First-principles data

Compound	Symmetry	Theory	Average volume per atom [A^3/atom]
Ta₂NbSi₆	C222	PET-OMat-S (machine-learned potential)	14.7
Bi₂Sb₄Te₉	P-3m1	PET-MAD-S 1.6+D3(BJ) (machine-learned potential)	33.6